Computed values

We ran r2SCAN+rVV10 and r2SCAN on SbSiTe₃ [R3̄, #148] and found that its electron Fröhlich coupling constant is 0.347, its polaronic binding energy of a conduction electron is 5.8 meV, its electron-polaron mass m_pol is 0.15 m0, its Fröhlich coupling constant α for holes is 0.883, its Eb (hole polaron) is 15 meV and its polaronic hole mass is 0.89 m0.

We ran r2SCAN + SOC on free carriers (electrons) in Cd₅ZnO₆ (cadmium zinc oxide) [C2/m, #12] (remark: The undoped crystal's own electrons and holes change the coefficient by 10 μV/K or more up to 10¹⁸ per cm³ at 300 K, up to 10¹⁹ at 600 K and up to 10¹⁹ at 900 K, and the second set's often at heavier doping and lower temperature too. Those values hang on the gap, and on giving electrons and holes the same relaxation time. r2SCAN usually makes a gap too narrow. HSE06 gives these bands a gap of 1.02 eV) and found that its Seebeck coefficient at room temperature and a carrier concentration of 1e+18 cm⁻³ is -220 uV/K, its Seebeck coefficient at room temperature and a carrier concentration of 1e+19 cm⁻³ is -94 uV/K and its Seebeck coefficient at room temperature and a carrier concentration of 1e+20 cm⁻³ is -25 uV/K.

We ran HSE06 + SOC on free carriers (electrons) in Ba₃Te₂Se [P3̄m1, #164] and found that its Seebeck coefficient at 600 K and a carrier concentration of 1e+18 cm⁻³ is -578 uV/K, its Seebeck coefficient at 600 K and a carrier concentration of 1e+19 cm⁻³ is -381 uV/K, its Seebeck coefficient at 600 K and a carrier concentration of 1e+20 cm⁻³ is -193 uV/K and its Seebeck coefficient at 600 K and a carrier concentration of 1e+21 cm⁻³ is -55 uV/K.

When free carriers (electrons) in alpha-KYW₂O₈ is calculated with HSE06 + SOC, the Seebeck coefficient at 900 K and a carrier concentration of 1e+18 cm⁻³ is -801 uV/K, the Seebeck coefficient at 900 K and a carrier concentration of 1e+19 cm⁻³ is -602 uV/K, the Seebeck coefficient at 900 K and a carrier concentration of 1e+20 cm⁻³ is -404 uV/K and the Seebeck coefficient at 900 K and a carrier concentration of 1e+21 cm⁻³ is -204 uV/K.

When Cu₃GaAl₂Se₆ (copper gallium aluminum selenide) [C2, #5] is calculated with DFT-r2SCAN, the ⟨ε_static⟩ is 9.7, the mean energy ⟨ħω⟩ of the polar phonon modes is 36 meV and the average phonon energy is 22 meV.

We ran HSE06 + SOC on p-type conduction in SrCa₂SbN [P4/mmm, #123] and found that its peak thermoelectric power factor per relaxation time at room temperature is 3.9 ×10¹⁰ W/(m K² s), its peak thermoelectric power factor per relaxation time at 600 K is 11 ×10¹⁰ W/(m K² s) and its peak thermoelectric power factor per relaxation time at 900 K is 23 ×10¹⁰ W/(m K² s).

When HfTiS₆ (hafnium titanium sulfide) [Pm, #6] is calculated with HSE06 + SOC, the intrinsic carrier density at 900 K is 2.1e+16 cm^-3.

When electrons in Ba2YTaO6 [Fm-3m] is calculated with r2SCAN + SOC, the Seebeck coefficient at room temperature and a carrier concentration of 1e+18 cm⁻³ is -550 uV/K, the Seebeck coefficient at room temperature and a carrier concentration of 1e+19 cm⁻³ is -355 uV/K, the Seebeck coefficient at room temperature and a carrier concentration of 1e+20 cm⁻³ is -182 uV/K and the Seebeck coefficient at room temperature and a carrier concentration of 1e+21 cm⁻³ is -74 uV/K.